Computed values

Within TASK, a Se vacancy near the interface of amorphous HfO2 on monolayer WSe2 (interface 1, 1.6 Å deep in the monolayer WSe$_{2}$) (remark: one site in one model; shallow levels aren't counted) is found to have a stable charge state with the Fermi level at the VBM of monolayer WSe$_{2}$ of 0.00 e and a most stable charge state for E$_{F}$ at the CBM of single-layer WSe$_{2}$ of -1 e.